r2SCAN run on Mn_Al substitutional defect at the Σ7 (321)[1̄11] symmetric tilt GB in RuAl (CsCl type), solute swapped for an Al atom 2.3 Å from the plane of the boundary, one per 1.00 nm² of boundary area (remark: not checked against measurements) finished: E_seg vs. substitutional solute in bulk RuAl (E_seg < 0: segregation favored) = 0.04 eV
r2SCAN run on Si replacing Al at the coincidence interface of RuAl(110) with O-terminated α-quartz SiO₂(0001), solute replacing the most open Al atom, one per 1.26 nm², 10:6 surface-cell coincidence, 0° rotation, strain on SiO₂ 1.1% and -1% (remark: not checked against measurements; an idealized interface, with no sites tried inside the SiO2; the partner has distorted; may not be fully relaxed; the host has moments that may be an artifact; the interface was relaxed in a higher electronic state) finished: E_seg vs. substitutional solute in bulk RuAl (E_seg < 0: segregation favored) = 0.15 eV